DFT results

Si₂SO₃ [No. 5] was studied in r2SCAN, where its average distance from S to its 2 nearest neighbors equals 2.113 Å and its average distance from O to its 2 nearest neighbors equals 1.620 Å. Sb2O2S [P21/m] was studied in r2SCAN+D3(BJ), where its average distance from S to its 2 nearest neighbors equals 2.435 Å. K2Au2Se3S [Amm2] was studied in r2SCAN, where its average distance from S to its 2 nearest neighbors equals 2.397 Å. Within r2SCAN, AuKS [No. 62] (remark: doubtful: two programs disagree under PBEsol) is found to have an average distance from S to its 2 nearest neighbors of 2.328 Å.